Computed values

cubic BAs (100) grown on cubic Lu₂Ti₂O₇ (100), fit 2; r2SCAN+rVV10 with HSE06 band edges; VBO (film − the substrate): 3.17 eV; CBO (film − the substrate): 0.654 eV
monoclinic Cs₂GeO₂Se [No. 11]; HSE; calculated Eg: 3.27 eV
B20 ruthenium monosilicide(321) surface; r²SCAN (remark: may be polar); surface energy γ: 2.54 J/m²
hexagonal NaO (101̄0) on a tetragonal CuInS₂ (110) substrate; r2SCAN+rVV10; work of separation W_sep: 0.988 J/m²; shortest interatomic distance across the interface: 2.18 Å; dipole-induced potential shift at the interface: -2.39 eV
cubic Pd₃Sn (111) on an orthorhombic SiSe₂ (100) substrate; r2SCAN+rVV10 (remark: this method failed a lab check: work of separation); work of separation W_sep: 0.460 J/m²
Cu₃Au (111) on lithium niobate-structured LiTaO₃ (101̄0); r2SCAN+rVV10 with HSE06 band edges; Ec − EF at the interface: 1.62 eV
tetragonal SrNb₄O₆ (001) on top of hexagonal CaIn₂P₂ (0001), fit 2; r2SCAN+rVV10 with HSE06 band edges (remark: this method failed a lab check: a barrier's change between two metals on one substrate); Ec − EF at the interface: 1.39 eV; EF − Ev at the interface: -0.246 eV
B2 HoRh (110) on a cubic RbCl (100) substrate; r2SCAN+rVV10; shortest interatomic distance across the interface: 2.89 Å; dipole-induced potential shift at the interface: 1.99 eV